{"compound": "MgZnO2", "space_group": "Cmmm", "method": "rigid-ion Morse (force field)", "volume per atom [A^3/atom]": 12.4}
{"compound": "cubic Al5 Sr1", "space_group": "#216", "system": "with the lattice vectors of SrMg5", "method": "r²SCAN", "Drude ħω_p (rms average over x, y and z) [eV]": 6.518, "bulk resistivity × MFP, directional mean [10⁻¹⁶ Ω m²]": 9.704}
{"compound": "cubic Ga1 Sb1 Ti6", "space_group": "#200", "method": "GGA-PBEsol", "VRH Poisson's ratio": 0.320, "aggregate compressional wave velocity V_P [km s⁻¹]": 5.694, "v_t (polycrystal) [km s⁻¹]": 2.927, "θ_D from elastic constants [K]": 383.9}
{"compound": "tetragonal Mg1 Pd2 Pt1", "space_group": "#123", "system": "(001) biaxial strain, ε = +2%", "method": "r²SCAN", "volume per atom [A^3/atom]": 15.3}
{"compound": "CoPt2Al4", "space_group": "R-3m", "system": "+2.4% biaxial strain in the (0001) plane", "method": "GGA-PBEsol", "volume per atom [A^3/atom]": 15.0}
{"compound": "TaAu3Zn2", "space_group": "P4/mmm", "method": "GGA-PBEsol", "electrical resistivity at 300 K [micro-ohm cm]": 11.1}
{"compound": "rhombohedral Be1 Hg4 S1 Se4", "space_group": "#160", "method": "PET-OMat-S (machine-learned potential)", "G_Hill [GPa]": 14.88, "VRH Young's modulus [GPa]": 40.32, "elastic modulus C11 [GPa]": 62.63, "elastic modulus C12 [GPa]": 35.54, "elastic modulus C13 [GPa]": 33.89, "elastic modulus C33 [GPa]": 90.42}
{"compound": "cubic Al1 Cu1 Pt1 Ti1", "space_group": "#216", "method": "GGA-PBEsol", "bulk modulus [GPa]": 180}